Simulation summary

LDA predicts that Au3TaTe4 (No. 215) has a formation energy per atom of -0.2 eV per atom. AM05 predicts that Ti3Mo3Si4 (No. 38) has an electronic density of states near the Fermi level (within about 0.2 eV) of 0.735 states/eV per atom.